a-SiO$_{2}$ with OH:Si = 1:6 (Si$_{36}$O$_{75}$H$_{6}$ cell), one Ne atom, at one cell's bottleneck, in a ring of 7 Si and 7 O atoms, centred 2.1 Å from the nearest atom of the undisturbed glass, closest contact Ne to O 2.34 Å; transition-state theory on r²SCAN+rVV10 (remark: not checked against measurements; the glass is a bond-switching model; uncertain by an order of magnitude or more; a real film may be far more permeable); log10 P at 25 °C for that cell (dilute-gas permeability P in mol/(m·s·Pa)): -21.0; log10 P at 200 °C for that cell (dilute-gas permeability P in mol/(m·s·Pa)): -18.2; log10 P at 400 °C for that cell (dilute-gas permeability P in mol/(m·s·Pa)): -16.8
AlN(10-10), with one F on each top Al and one H on each top N, surface Al atom (bonded to 4 N; 2.4 Å below the surface's top heavy atom; one of 6 alike); r²SCAN+rVV10; min. Al-N bond distance: 1.88 Å; longest Al–N bond length: 1.89 Å
WS$_{2}$ (2H polytype, P63/mmc) containing 5.7×10²⁰ N atoms per cm³ on 1.56% of its S lattice sites, bulk layered crystal, periodic array of neutral dopants, at the undoped r2SCAN+rVV10 lattice, no spin-orbit coupling; r²SCAN on r²SCAN+rVV10 geometries (remark: not checked against measurements); distance of the Fermi level below the top of the valence band when as many holes are added to the undoped host's rigid bands: 0.357 eV; g(E$_{F}$) of the undoped host in the rigid-band model at equal hole concentration: 2.6e+21 per eV per cm³
Ir(111)-(2×2) with 0.25 ML of O in fcc sites, surface Ir atom (bonded to 9 Ir, and to Cl of the adsorbate; 1.2 Å below the adsorbate-free surface's top heavy atom; one of 3 alike) beside reacted TaCl5 (split into Cl4Ta (on Ir and O) and Cl (on Ir)), coverage 0.98 per nm²; r²SCAN+rVV10 (remark: other products may be lower); shortest Ir–Ir bond length: 2.69 Å; longest Ir–Ir bond length: 2.74 Å; Ir(surface)-Cl(adsorbate) bond distance: 2.37 Å